According to RPBE//rev-vdW-DF2, the reaction CH2CH* + O* → C2H2* + OH* on the Ru(0001) surface has a transition-state energy relative to the separately adsorbed reactants of 1.37 eV.
According to r2SCAN+rVV10//rev-vdW-DF2, the step from cyclo[CCHCHCH(O)CHCH]* and O* (initial state) to cyclo[CCCHCH(O)CHCH]* and OH* (final state) on the Mo(110) facet (remark: the same calculation in rev-vdW-DF2 missed its lab check) has a transition-state energy relative to the separately adsorbed reactants of 1.48 eV.
According to optB88-vdW//rev-vdW-DF2, the reaction BCl* + H* → HCl* + B* on Ir(111) (remark: the same calculation in rev-vdW-DF2 missed its lab check; only an estimate, as no saddle converged) has a transition-state energy relative to the separately adsorbed reactants of 1.94 eV.
According to optB88-vdW//rev-vdW-DF2, the reaction cyclo[C(CHCH2)CHCHCHCH]* + O* → cyclo[C(CHCH)CHCHCHCH]* + OH* on Rh(111) (remark: the same calculation in rev-vdW-DF2 missed its lab check) has a transition-state energy relative to the separately adsorbed reactants of 1.61 eV.